1. amorphous InGaZnO4, O atom (bonded to 3 In and 1 Zn; 3.41 Å from the defect) at interstitial H (charge -1; as a hydroxyl; nearest metals Zn at 2.6 Å, Zn at 2.7 Å, In at 2.7 Å, Ga at 3.1 Å and Ga at 3.3 Å): r²SCAN (remark: such values missed their lab check; a learned potential made the glass; metals trap two of the electrons, and in HSE06 such forms are almost never as stable as charge +1; includes a lasting rearrangement of the glass) oxygen-17 quadrupolar coupling C_Q 0.82 MHz, quadrupolar asymmetry parameter ηQ 0.57